Simulation summary

We ran GGA-PBEsol on Sr3Zn3Ga (P-1) and found that its minimum optical phonon frequency ω_min at the Γ point (imaginary modes negative) is 40.01 cm-1. When a nanosheet of CuAsF5 (C2/c) (2-layer slab) is calculated with r²SCAN+D4 (remark: not the ground state), the directionally averaged hole effective mass (harmonic mean) is 1.440 m0 and the maximum atom-resolved spin moment is 0.785 μB. When a Ti substitutional on Sc (Ti(Sc)) in Sc2Ir6B (Fm-3m) (1 out of 8) is calculated with rev-vdW-DF2, the mean density of states in a window of roughly ±0.4 eV centred on EF is 0.433 states/eV per atom. We ran AM05 on the (10-11) facet of CaMg2P2O8 (P-3) (11.5 Å thick) and found that its ionization potential (IP) is 6.31 eV. When a neutral missing La atom (V(La)) in La6YS8 (I4/mmm) (30 atoms per supercell) is calculated with r²SCAN+D3(BJ)-ATM (remark: doubtful), the mean density of states in a window of roughly ±0.4 eV centred on EF is 0.372 states/eV per atom. We ran PET-OMat-S (machine-learned potential) on the (10-10) facet of LaIrAl (P-62m) (6.1 Å thick) and found that its surface energy per unit area is 1.01 J/m2. We ran HSE on a Mo substitutional on W (Mo(W)) in VWGeSi3 (Amm2) (1 out of 6) and found that its mean density of states in a window of roughly ±0.4 eV centred on EF is 0.272 states/eV per atom. We ran vdW-DF-C09 on ZnHg3Te4 (P-43m) and found that its theoretical band gap is 0.00 eV. We ran MACE-MPA-0 (machine-learned potential) on In3Ga2ScN6 (Pmm2) and found that its ΔEf is -0.39 eV per atom. When a neutral interstitial F atom (F(i)) in CdSbO3 (R3) (30 atoms per supercell) is calculated with r²SCAN, the theoretical largest gap near EF is 0.718 eV and the theoretical HOMO-LUMO gap is 0.000 eV. We ran r²SCAN on a Ga substitutional on Si (Ga(Si)) (site 1 of 4) in Ge5Si4C (Imm2) (1 out of 20) and found that its substitution energy is -0.02 eV. We ran GGA-PBEsol on a (101)-cut slab of RuCo4Al5 (approx. thickness: 11 Å, orientation: {510} (parent cubic basis), substitution: Cu for outermost Al) and found that its mean density of states in a window of roughly ±0.2 eV centred on EF is 0.664 states/eV per atom, its spin polarization around the Fermi energy is -19.29 % and its maximum atom-resolved spin moment is 1.469 μB. We ran MACE-MPA-0 (machine-learned potential) on Gd2CuPtAl8Ge4 (C2/m) and found that its Voigt–Reuss–Hill shear modulus is 36.50 GPa, its isotropic Young's modulus in the Voigt–Reuss–Hill (VRH) scheme is 94.99 GPa, its highest zone-center phonon frequency of the computed cell is 309.7 cm-1, its E_mix (ref. GdPtAl4Ge2 and GdCuAl4Ge2, both R-3m) is -2.779 meV per atom, its Hill-averaged Poisson ratio is 0.301 and its longitudinal wave speed cL in a polycrystal is 4.727 km/s. When the (010) facet of Fe2Pt3 (Fdd2) (9.7 Å thick) is calculated with MS-PBEl (remark: doubtful: the cells may differ in a second way, such as a distortion that only some of them made, so their differences needn't come from the stated change), the mean density of states in a window of roughly ±0.2 eV centred on EF is 0.837 states/eV per atom, the spin polarization around the Fermi energy is -45.74 % and the maximum atom-resolved spin moment is 3.264 μB. We ran MACE-MPA-0+D3(BJ) (machine-learned potential) on HfZrS4 (C2/c) and found that its cell volume per atom is 21.8 Å^3/atom. We ran optB88-vdW on a Lu substitutional on Hf (Lu(Hf)) (site 1 of 2) in HfSnS4 (P3m1) (1 out of 6) (remark: doubtful: it includes the strain energy of another functional's geometry) and found that its substitution energy is 0.49 eV. We ran GGA-PBEsol on KInF3 (R-3) and found that its ΔEf is -2.46 eV per atom. We ran rev-vdW-DF2 on a Te substitutional on Se (Te(Se)) in Sc5Se4 (I4/m) (1 out of 12) and found that its mean density of states in a window of roughly ±0.4 eV centred on EF is 0.864 states/eV per atom. We ran r²SCAN on Ta3NbV6Si6 (Amm2) and found that its mean density of states in a window of roughly ±0.4 eV centred on EF is 0.611 states/eV per atom. We ran r²SCAN on a P substitutional on As (P(As)) (6-fold site) in CuAs3O8 (C2/m) (1 out of 12) and found that its unit-cell edge length a is 8.001 Å, its cell length b is 5.201 Å, its cell parameter along the c axis is 7.671 Å, its ⟨d⟩ from the doped site to its 6 NNs is 1.713 Å and its per-atom volume change ΔV/V0 is -0.275 %. We ran HSE12s on the (010) surface of Sc2Te3 (P21/m) (8.1 Å film) and found that its theoretical band gap is 1.73 eV. When a neutral missing Ba atom (V(Ba)) in Ba2MgZn3Al4 (P-4m2) (30 atoms per supercell) is calculated with r²SCAN, the mean density of states in a window of roughly ±0.4 eV centred on EF is 0.500 states/eV per atom. When B substituting for Be in BeZn3Se4 (I-42m) (1 in 4) is calculated with r²SCAN, the substitution energy is 3.92 eV. When the (10-10) facet of MgRh3In2 (P-3m1) (15.5 Å thick) is calculated with LDA (remark: doubtful: it includes the strain energy of another functional's geometry), the surface energy per unit area is 2.22 J/m2.